DFT results

We ran DFT-PBEsol on Ti2MnRh2AuGa2 [P-4m2] and found that its lowest optical phonon at the zone centre (negative if imaginary) is 69.14 cm⁻¹.